When the Si-Sr pair (Si_Hf–Sr_Hf) in m-HfO2 is calculated with DFT-HSE06 (remark: the host may rearrange around Si_Hf–Sr_Hf(0); the host may rearrange around Sr_Hf(0)), the binding energy (positive if they attract) (between neutral defects) is 1.82 eV. When S on the Se site (S_Se) in In2Se2S in #12 (4i position, fractional coordinates 0.1, 0, 0.81) is calculated with r²SCAN+rVV10 with HSE06 band edges (remark: The perfect crystal gains by a distortion that a defect or a carrier set off in another calculation, so it is probably unstable at 0 K, and these numbers are for the undistorted form), the transition level above valence band (+1/0) is 0.03 eV and the transition level below conduction band (+1/0) is 1.96 eV. We ran r²SCAN with HSE06 band edges on Pt in an interstitial position (Pt_i) in rock-salt MgO (growth conditions most conducive to defect formation) (remark: further charges may be stable) and found that its formation energy with Fermi level at valence band top (charge +4) is 4.01 eV, its formation energy with Fermi level at valence band top (charge +3) is 4.77 eV, its formation energy with Fermi level at valence band top (charge +2) is 5.31 eV, its formation energy with Fermi level at valence band top (charge +1) is 7.76 eV and its formation energy with Fermi level at valence band top (charge 0) is 10.54 eV. When Cu on the Hg site (Cu_Hg) in stannite-type SnHgCu2Te4 is calculated with DFT-HSE06, the transition level above valence band (0/-1) is 0.03 eV and the transition level below conduction band (0/-1) is 0.36 eV. We ran r²SCAN with HSE06 band edges on a Lu-site vacancy (V_Lu) in fergusonite NbLuO4 in #15 (growth conditions most conducive to defect formation) (remark: further charges may be stable) and found that its formation energy with Fermi level in mid gap is 2.21 eV. We ran r²SCAN+rVV10 on the (100) surface of Ba2ZnS3 in Pnma (ending in half a plane of Ba over S, from the bulk band edges) and found that its ionization energy is 4.71 eV. When the (001) surface of UTe4Br5 in P-1 (ending in Br over Te) is calculated with r²SCAN+rVV10, the surface energy is 0.14 J/m2. When a neutral O vacancy in Li4GeO4 in Cmcm (site 8g at 0.2 0.54 0.25, O-rich) is calculated with DFT-r2SCAN, the defect formation energy is 4.74 eV. We ran r²SCAN+rVV10 on a (170)-oriented surface of Ba-Sr-Zn compound BaSrZn3 in #63 (top layer Zn (out of SrZn), then Sr (out of SrZn), Ba (out of BaZn), Zn, Zn (out of BaZn), SrZn, Sr (out of SrZn) and BaZn) and found that its work function is 2.51 eV. When a (100)-oriented surface of CrNb2Se4 (chromium niobium selenide) in #12 (top layer a half-occupied layer of Cr, then Se) is calculated with DFT-r2SCAN, the work function is 3.79 eV. We ran r²SCAN+rVV10 with HSE06 band edges on a F dopant on a S site (F_S) in 3R-MoSeS in #160 and found that its transition level above valence band (+1/0) is 0.78 eV, its transition level below conduction band (+1/0) is 0.59 eV, its transition level above valence band (0/-1) is 1.28 eV and its transition level below conduction band (0/-1) is 0.09 eV. When the (010) surface of marcasite-type RuTe2 in Pnnm (ending in Te over Ru, from the bulk band edges) is calculated with DFT-HSE06, the ionization energy is 4.79 eV.